DFT results

## LaMg2Se6Ta (R-3)
optB86b-vdW results
hole conductivity effective mass (directional harmonic mean): 0.248 m_e

## hcp Ag (P63/mmc), +2% biaxial strain in the (11-20) plane, other dimensions held
PET-OMat-S (machine-learned potential) results
lowest zone-centre optic mode frequency (negative when imaginary): 42.64 cm-1